DFT results

With r2SCAN, we obtain for Li2Zr3N4 in P3m1 a bulk modulus of 132 GPa.
With r2SCAN, we obtain for PrNbO4 in C2/c a bulk modulus of 110 GPa.
Calculations on BaSrTaNbO7 in Cm with r2SCAN yield a bulk modulus of 123 GPa.
With r2SCAN, we obtain for Ca2CdAs2 in Cmc21 a bulk modulus of 47 GPa.